Computed values

Task: estimate the r2SCAN result for a-Hf0.69Y0.17Si0.09Al0.05O1.89 (remark: a learned potential made the glass).
Answer: zero-frequency dielectric constant 17.260

Q: What does r2SCAN give for amorphous Si66Al34 oxynitride with 64% N (remark: a learned potential made the glass)?
A: The zero-frequency dielectric constant is 8.352.

Task: estimate the r2SCAN result for a-Si0.33Se0.67 (remark: a learned potential made the glass).
Answer: zero-frequency dielectric constant 5.817

Task: estimate the r2SCAN result for a-Ta0.59Ti0.31Hf0.1O2.29 (remark: a learned potential made the glass).
Answer: zero-frequency dielectric constant 21.436

Task: estimate the r2SCAN result for a-As0.06Se0.68S0.26 (remark: a learned potential made the glass).
Answer: zero-frequency dielectric constant 7.055

Q: What does r2SCAN give for amorphous Si82P13Al5 oxide (remark: a learned potential made the glass)?
A: The zero-frequency dielectric constant is 3.937.

Q: What does r2SCAN give for amorphous hafnium silicon oxynitride (Si/(Hf+Si) = 0.41, N/(N+O) = 0.33) (remark: a learned potential made the glass)?
A: The zero-frequency dielectric constant is 14.385.

Task: estimate the r2SCAN result for a-La0.61Si0.22Al0.11Zr0.06O1.64 (remark: a learned potential made the glass).
Answer: zero-frequency dielectric constant 18.496

Q: What does r2SCAN give for a-Ga0.64Zn0.24W0.12O1.56 (remark: a learned potential made the glass)?
A: The zero-frequency dielectric constant is 11.241.

Q: What does r2SCAN give for amorphous Ge22Sb20Te33Se25 (remark: a learned potential made the glass)?
A: The zero-frequency dielectric constant is 30.837.

Task: estimate the r2SCAN result for a-Hf0.53Ta0.47O2.23 (remark: a learned potential made the glass).
Answer: zero-frequency dielectric constant 19.447

Task: estimate the r2SCAN result for a-HfO2–Al2O3–Y2O3–ZrO2 (52.4 mol% HfO2, 20 mol% Al2O3, 17.9 mol% Y2O3, 9.7 mol% ZrO2) (remark: a learned potential made the glass).
Answer: zero-frequency dielectric constant 15.564